| Formula | Symmetry | Case | Theory | Remark | Result |
|---|---|---|---|---|---|
| MgNi4In | F-43m | (100) surface plane | r²SCAN | - | r2SCAN molecular adsorption energy of NH3 -0.97 eV |
| Cs2Cu3Au3S4 | P-3m1 | (10-11) surface | r2SCAN+rVV10 | may be polar | surface energy σ 0.53 J/m² |
| Bi3Al5O12 | Ia-3d | - | HSE06 | - | calculated min. direct gap 4.59 eV; calculated band gap in the presence of spin-orbit coupling 3.81 eV |
| LaAg35 | P-6m2 | - | r²SCAN | - | ρ 10.11 g/cc; signed distance to the hull of all other phases (positive above) 42 meV per atom; cohesive energy of the solid 2.89 eV/atom; DOS(E_F) 0.31 per eV per atom |
| KCuHfS3 | Cmcm | (001) surface plane | r2SCAN+rVV10 | - | surface energy σ 0.70 J/m² |
| ordered Ta0.5Nb1.5In5 | Amm2 | - | r²SCAN | - | volume per atom 21.6 Å³/atom |
| Pb3Zr2TiO12 | P2/c | - | r2SCAN+rVV10 | - | E_form -2.32 eV/atom |
| LuAlO3 | Pnma | - | G0W0@r2SCAN (with r2SCAN's spin-orbit coupling added) | - | calculated minimum direct band gap (G0W0+SOC) 8.72 eV; calculated direct QP gap minus fundamental QP gap (G_0W_0, SOC included) 0.00 eV |
| Ba5IrO8 | P-1 | - | r²SCAN | - | FM stabilisation energy against the most favourable competing order -12 meV per magnetic atom |
| ZrPtGa2 | Cmcm | - | r²SCAN | - | ρ 10.52 g/cc; signed distance to the hull of all other phases (positive above) 1 meV per atom; cohesive energy of the solid 5.12 eV/atom; DOS(E_F) 0.33 per eV per atom |
| ScZr2Ni2 | R-3 | (10-11) surface plane, NM calculation | r²SCAN | - | surface energy σ 1.72 J/m² |
| NaLa23V7O44(PO4) | Pm | - | HSE06 | - | ρ 5.70 g/cc; signed distance to the hull of all other phases (positive above) 69 meV per atom |
| NaLi7Zn4Ge4Se8S8 | P1 | - | r2SCAN+rVV10 | - | magnetic moment 0.00 μB per atom |
| Pt14CuGe | R3m | (01-15) surface plane | PBEsol | - | surface energy σ 1.91 J/m² |
| Ta3NbW2Re4 | I4/mmm | (105) surface plane | r²SCAN | - | surface energy σ 3.64 J/m² |
| Zr4SnS8 | R-3m | - | r²SCAN | - | elastic shear modulus 30 GPa; Young modulus 73 GPa |
| Na2CoCuAl4Si2 | I4/mmm | - | r²SCAN | the magnetic order is undecided | magnetic moment 0.03 μB per atom |
| RbInMo8O16 | P-1 | - | r²SCAN | - | E_form -1.95 eV/atom |
| Cu2HgSnSe3S | Cm | - | r2SCAN+rVV10 | - | ρ 6.34 g/cc; signed distance to the hull of all other phases (positive above) 17 meV per atom; cohesive energy of the solid 3.29 eV/atom; DOS(E_F) 0.01 per eV per atom |
| NbO(PO4) | P2_12_12_1 | - | r²SCAN | - | K_0 56 GPa |
| CdBe2Se3 | Cmc2_1 | (100) surface plane | r²SCAN | - | surface energy σ 0.40 J/m² |
| CoRuP2 | Pmc2_1 | - | r²SCAN | - | magnetic moment 0.00 μB per atom |
| K5Pd7Sc5Te19 | P3m1 | - | r2SCAN+rVV10 | - | E_form -0.96 eV/atom |
| KBaBi6 | Fm-3m | - | r²SCAN | - | volume per atom 33.2 Å³/atom |
| Rb4Sc3O6 | P-3m1 | - | r2SCAN+rVV10 | - | E_form -2.68 eV/atom |
| malayaite (CaSnSiO5) | - | - | HSE06 | - | calculated band-gap energy 5.41 eV |
| KInZr2Te4 | R-3m | - | r²SCAN | - | volume per atom 30.8 Å³/atom |
| KInGe4Se6S4 | I-4 | - | r2SCAN+rVV10 | - | magnetic moment 0.00 μB per atom |
| NiIrSb2 | Pnnm | - | r2SCAN+rVV10 | - | volume per atom 18.2 Å³/atom |
| GaSnTaO6 | P4_2nm | - | r2SCAN0 | - | calculated min. direct gap 5.16 eV; ρ 7.80 g/cc; signed distance to the hull of all other phases (positive above) 31 meV per atom |
| α-SnS | - | (102) surface plane | r2SCAN+rVV10 | - | surface energy σ 0.31 J/m² |
| CuCd2GaTe4 | I-42m | - | HSE06+D3 | - | volume per atom 29.7 Å³/atom |